DFT results

When SiH3SiH2 on Si-terminated CoSi2(111) with 5.4 Co atoms per nm² preadsorbed (periodic surface cell of 1.12 square nanometres) is calculated with rev-vdW-DF2, the closest Si(ads)–Co(surf) contact is 2.29 Å, the shortest Si-Si bond length at the adsorbate/surface interface is 2.74 Å, the closest H(ads)–Co(surf) contact is 1.61 Å, the longest Si-H bond length in the adsorbate is 1.69 Å and the d_Si–Si of the adsorbed species is 2.30 Å.